| formula | symmetry | method | calculated electronic band gap [eV] |
|---|---|---|---|
| AgZnInSe3 | Cm | HSE06 | 0.95 |